Calculated properties

hybrid DFT (HSE06) run on La2CaAl in No. 99 (remark: without LO-TO splitting) finished: highest-frequency Γ mode without LO–TO splitting = 213 1/cm
DFT-PBEsol run on HfAu in No. 129 (remark: without LO-TO splitting) finished: highest-frequency Γ mode without LO–TO splitting = 162 1/cm